DFT results

compound	space group	system	functional	remark	result	measured
B19 PtTi (100) surface	No. 51	11.6 Å film	MEAM (force field)	-	E$_{surf}$ 2.52 J/m2	-
r-BN	R3m	sheet, 4 layers	HSE06@PBE	doubtful	E$_{vac}$ − E$_{CBM}$ 0.92 eV	BN (cubic, F-43m): electron affinity -0.3 eV